- PbCdOCl2 [P21/c], (010) surface, 18.1 Å film: HSE06 hybrid DFT IP 7.82 eV
- TiHf2S6 [P-31m], 2D sheet, N = 2 layers: rev-vdW-DF2 IP 6.32 eV